[DFT-PBEsol] triclinic Sn2SiGe3Se12 in P1, no. 1: formation energy per atom = -0.2 eV atom⁻¹
[OFR2] K2Mo3As3 in P-6m2, Ge substituting for As (site 1 of 2), 1 in 12 (remark: doubtful: it includes the strain energy of another functional's geometry): ΔE_sub = 1.2 eV